Simulation summary

Calculations on Cd$_3$SSe$_2$ (space group P31m) with DFT (r2SCAN) yield a unit cell dimension a of 7.418 Å and a length of lattice vector c of 6.982 Å.
With DFT-PBEsol, we obtain for the (10$\bar{1}$1) GeSi$_5$ surface (space group R32) (H-capped slab of thickness 11.1 Å) a calculated min. direct gap of 1.438 eV.
With r2SCAN+rVV10, we obtain for Cu2Ti3CrS8 (space group R-3m) (remark: not the ground state) a D(E) averaged from about 0.4 eV below to about 0.4 eV above E$_F$ of 0.372 states/eV per atom and a largest single-site spin moment (m$_{max}$) of 2.800 μB.
With DFT (LDA), we obtain for silicon substituting for boron in MnB$_2$SnO$_6$ (space group R$\bar{3}$) (1 in every 8 substituted) a net μ$_{spin}$ per cell of 19.04 μB and a largest single-site spin moment (m$_{max}$) of 4.424 μB.
With DFT-PBEsol, we obtain for Rb$_2$SnZn$_2$Te$_4$ (space group C2/m) (remark: without LO-TO splitting) an ω$_{max}$(Γ) of 193 cm-1.
Calculations on Al substituting for Pt in a sheet of PtSe2 (1 in 12) with DFT (r2SCAN) yield a calculated maximum gap around the Fermi energy of 1.479 eV and a calculated energy gap between occupied and unoccupied states of 0.000 eV.
With r2SCAN+D3(BJ)-ATM+SOC, we obtain for Cd2HgTe3 (space group Imm2) (remark: doubtful: it includes the strain energy of another functional's geometry) an E$_f$ of -0.42 eV per atom.
With DFT-PBEsol, we obtain for MgHg$_2$Hf$_3$Ti$_3$Ag$_3$ (space group Cmm2) a compression modulus of 108 GPa.
With DFT (LDA), we obtain for TlInF$_3$ (space group I4/mmm) a CBM effective mass of 0.78 m_e.
With mBEEF, we obtain for a neutral missing lithium atom in RbLi2F3 (space group #139) (cell size N_atoms = 30) a net μ$_{spin}$ per cell of 1 μB and a largest single-site spin moment (m$_{max}$) of 0.122 μB.
Calculations on a neutral selenium-on-sulfur antisite (next to 2 Mo and 1 Nb) in NbMoS$_2$Se$_2$ (space group P$\bar{1}$) (24-atom supercell) with hybrid DFT (HSE06) yield a D(E) averaged from about 0.4 eV below to about 0.4 eV above E$_F$ of 0.353 states/eV per atom.
Calculations on bismuth oxyselenide (space group I4/mmm) with DD-RSH-CAM yield a calculated maximum gap around the Fermi energy of 1.033 eV and a calculated energy gap between occupied and unoccupied states of 1.033 eV.
With DFT (r2SCAN), we obtain for neutral boron in an interstitial position in Ru$_2$Co$_3$Ni (space group Pm) (36-atom supercell) a D(E) averaged from about 0.4 eV below to about 0.4 eV above E$_F$ of 0.978 states/eV per atom, a spin polarisation near the Fermi level of -26.67 %, a net μ$_{spin}$ per cell of 39.02 μB and a largest single-site spin moment (m$_{max}$) of 2.017 μB.
With hybrid DFT (HSE06), we obtain for a neutral native arsenic interstitial in ordered GaAs$_{0.25}$Sb$_{0.75}$ (space group P$\bar{4}$m2) (32-atom supercell, referenced to the pure elements) (remark: doubtful: it includes the strain energy of another functional's geometry) an E$_{form}$ of 2.99 eV.
Calculations on Y$_5$MoWS$_{12}$ (space group C2) with DFT-PBEsol (remark: doubtful: a missing or small moment may come from starting with too little spin, or none) yield a D(E) averaged from about 0.4 eV below to about 0.4 eV above E$_F$ of 0.263 states/eV per atom and a formation energy referenced to the C2/m phases of Y$_5$Mo$_2$S$_{12}$ and Y$_5$W$_2$S$_{12}$ of -2.213 meV per atom.
Calculations on HgGa$_4$P$_4$Se (space group Cm) with hybrid DFT (HSE06) yield a calculated maximum gap around the Fermi energy of 1.655 eV and a calculated energy gap between occupied and unoccupied states of 1.655 eV.